Computed values

When hole transport in olivine-type Ca$_{2}$SiS$_{4}$ is calculated with HSE06 + spin-orbit coupling, the Seebeck coefficient at 900 K (doping 1e+18 per cm³) is 734 μV/K, the Seebeck coefficient at 900 K (doping 1e+19 per cm³) is 536 μV/K, the Seebeck coefficient at 900 K (doping 1e+20 per cm³) is 339 μV/K and the Seebeck coefficient at 900 K (doping 1e+21 per cm³) is 155 μV/K.
When hole transport in zinc blende BN is calculated with r2SCAN + spin-orbit coupling, the Seebeck coefficient at 900 K (doping 1e+18 per cm³) is 733 μV/K, the Seebeck coefficient at 900 K (doping 1e+19 per cm³) is 535 μV/K, the Seebeck coefficient at 900 K (doping 1e+20 per cm³) is 338 μV/K and the Seebeck coefficient at 900 K (doping 1e+21 per cm³) is 154 μV/K.
We ran r2SCAN + spin-orbit coupling on electrons in TiS5 (space group Cmcm) (remark: The undoped crystal's own electrons and holes change the coefficient by 10 μV/K or more up to 10¹⁹ per cm³ at 300 K, up to 10²⁰ at 600 K and up to 10²⁰ at 900 K, and the second set's often at heavier doping and lower temperature too. Those values hang on the gap, and on giving electrons and holes the same relaxation time. r2SCAN usually makes a gap too narrow. HSE06 gives these bands a gap of 0.06 eV) and found that its Seebeck coefficient at 900 K (doping 1e+18 per cm³) is -10 μV/K, its Seebeck coefficient at 900 K (doping 1e+19 per cm³) is -24 μV/K, its Seebeck coefficient at 900 K (doping 1e+20 per cm³) is -101 μV/K and its Seebeck coefficient at 900 K (doping 1e+21 per cm³) is -67 μV/K.
We ran r2SCAN + spin-orbit coupling on electrons in BaSrAg2S2F2 (space group P4mm) and found that its Seebeck coefficient at 900 K (doping 1e+18 per cm³) is -527 μV/K, its Seebeck coefficient at 900 K (doping 1e+19 per cm³) is -331 μV/K and its Seebeck coefficient at 900 K (doping 1e+20 per cm³) is -152 μV/K.
We ran r2SCAN + spin-orbit coupling on negative charge carriers (e⁻) in P1 Sb1 Sn1 Sr2 (space group No. 11) (remark: The undoped crystal's own electrons and holes change the coefficient by 10 μV/K or more up to 10¹⁸ per cm³ at 900 K, and the second set's often at heavier doping and lower temperature too. Those values hang on the gap, and on giving electrons and holes the same relaxation time. r2SCAN usually makes a gap too narrow. HSE06 gives these bands a gap of 0.83 eV) and found that its Seebeck coefficient at 900 K (doping 1e+18 per cm³) is -343 μV/K, its Seebeck coefficient at 900 K (doping 1e+19 per cm³) is -314 μV/K, its Seebeck coefficient at 900 K (doping 1e+20 per cm³) is -169 μV/K and its Seebeck coefficient at 900 K (doping 1e+21 per cm³) is -100 μV/K.
When holes in ScAl(BO3)2 (space group R-3) is calculated with r2SCAN + spin-orbit coupling, the Seebeck coefficient at 900 K (doping 1e+18 per cm³) is 885 μV/K, the Seebeck coefficient at 900 K (doping 1e+19 per cm³) is 687 μV/K, the Seebeck coefficient at 900 K (doping 1e+20 per cm³) is 489 μV/K and the Seebeck coefficient at 900 K (doping 1e+21 per cm³) is 295 μV/K.
When negative charge carriers (e⁻) in Br3 H3 N1 Sc1 (space group No. 2) is calculated with HSE06 + spin-orbit coupling, the Seebeck coefficient at 900 K (doping 1e+18 per cm³) is -782 μV/K, the Seebeck coefficient at 900 K (doping 1e+19 per cm³) is -584 μV/K, the Seebeck coefficient at 900 K (doping 1e+20 per cm³) is -385 μV/K and the Seebeck coefficient at 900 K (doping 1e+21 per cm³) is -187 μV/K.
We ran HSE06 + spin-orbit coupling on negative charge carriers (e⁻) in Hg1 Mg1 Se2 (space group No. 31) and found that its Seebeck coefficient at 900 K (doping 1e+18 per cm³) is -391 μV/K, its Seebeck coefficient at 900 K (doping 1e+19 per cm³) is -204 μV/K and its Seebeck coefficient at 900 K (doping 1e+20 per cm³) is -72 μV/K.